Simulation summary

Cu2PuBr6 (copper plutonium bromide) [P2_1/c] by r2SCAN+U+rVV10 -> occupied Br 4p band centre relative to the VBM -2.42 eV
K3BiS3 (potassium bismuth sulfide) [P2_13] by r2SCAN+rVV10 -> occupied S 3p band centre relative to the VBM -0.92 eV
Sb2 Se6 Ti1 Tl2 [C2/m] by r2SCAN+rVV10 -> occupied Sb 5s band centre relative to the VBM -8.67 eV, Sb 5p orbital occupancy per atom 2.4, Se 4p orbital occupancy per atom 4.5, occupied Se 4p band centre relative to the VBM -3.01 eV
Ag2 Ba1 Se1 Sn1 Te3 [P1] by r2SCAN+rVV10 -> occupied Se 4p band centre relative to the VBM -3.16 eV
Tl3TmY2S6 (thallium thulium yttrium sulfide) [C2/m] by r2SCAN+rVV10 -> occupied S 3p band centre relative to the VBM -2.63 eV
Br2 Rb5 S4 Sb1 [Amm2] by r2SCAN+rVV10 -> occupied S 3p band centre relative to the VBM -1.07 eV, Br 4p orbital occupancy per atom 5.8, occupied Br 4p band centre relative to the VBM -1.51 eV
NaCuNpCl6 [P-31c] by r2SCAN+U+rVV10 -> occupied Cl 3p band centre relative to the VBM -3.10 eV
KPb2Cl5 (potassium lead chloride) [P2_1/c] by r2SCAN+rVV10 -> occupied Cl 3p band centre relative to the VBM -1.75 eV
Cl2 Ge1 I1 K1 [P2_1/m] by r2SCAN+rVV10 -> occupied I 5p band centre relative to the VBM -1.43 eV, Cl 3p orbital occupancy per atom 5.5, occupied Cl 3p band centre relative to the VBM -2.82 eV
LiCeCuP2 (lithium cerium copper phosphide) [P3m1] by DFT (r2SCAN) -> occupied P 3p band centre relative to the VBM -2.15 eV
TlFeTiS3 [P-1] by DFT (r2SCAN) -> occupied Ti 3d band centre relative to the VBM -2.84 eV, S 3p orbital occupancy per atom 4.7, occupied S 3p band centre relative to the VBM -3.64 eV
zero-dimensional perovskite Cs4PbBr6 [R-3c] by r2SCAN+rVV10 -> occupied Br 4p band centre relative to the VBM -1.20 eV
Ag3TaBr2Cl6 [C2/m] by r2SCAN+rVV10 -> occupied Cl 3p band centre relative to the VBM -3.53 eV
Bi1 Br1 Te1 [P6_3mc] by r2SCAN+rVV10 -> occupied Te 5p band centre relative to the VBM -1.84 eV, Br 4p orbital occupancy per atom 5.4, occupied Br 4p band centre relative to the VBM -2.48 eV
Ag1 Cl1 In2 S3 [R-3m] by DFT (r2SCAN) -> occupied S 3p band centre relative to the VBM -2.40 eV, Cl 3p orbital occupancy per atom 5.4, occupied Cl 3p band centre relative to the VBM -3.42 eV
InIrSe3 (indium iridium selenide) [P3] by DFT (r2SCAN) -> occupied Se 4p band centre relative to the VBM -3.07 eV
K2TlCuCl4 (potassium thallium copper chloride) [Cmcm] by r2SCAN+rVV10 -> occupied Cu 3d band centre relative to the VBM -0.54 eV, Cl 3p orbital occupancy per atom 5.7, occupied Cl 3p band centre relative to the VBM -3.31 eV
RbK2AcCl6 [P21/c] by r2SCAN+rVV10 -> occupied Ac 5f band centre relative to the VBM -0.56 eV, Cl 3p orbital occupancy per atom 5.6, occupied Cl 3p band centre relative to the VBM -0.64 eV
BiCu2GaSe4 [I-42m] by r2SCAN+rVV10 -> occupied Ga 4s band centre relative to the VBM -8.04 eV, Ga 4p orbital occupancy per atom 1.8, Se 4p orbital occupancy per atom 4.6, occupied Se 4p band centre relative to the VBM -3.60 eV
YCuMgTe3 [P21/m] by r2SCAN+rVV10 -> occupied Te 5p band centre relative to the VBM -2.81 eV
Rb2NaPuCl6 [P21/c] by r2SCAN+U -> occupied Cl 3p band centre relative to the VBM -2.66 eV
Na2HgIn2I6 (sodium mercury indium iodide) [P-1] by r2SCAN+rVV10 -> occupied I 5p band centre relative to the VBM -1.78 eV
SnV3Br8 (tin vanadium bromide) [R-3m] by r2SCAN+U+rVV10 -> occupied Br 4p band centre relative to the VBM -3.50 eV
hexagonal Ge2Sb2Te5 [P-3m1] by r2SCAN+rVV10 -> occupied Sb 5p band centre relative to the VBM -4.23 eV, Te 5s orbital occupancy per atom 1.8, occupied Te 5s band centre relative to the VBM -11.50 eV, Te 5p orbital occupancy per atom 4.2, occupied Te 5p band centre relative to the VBM -3.04 eV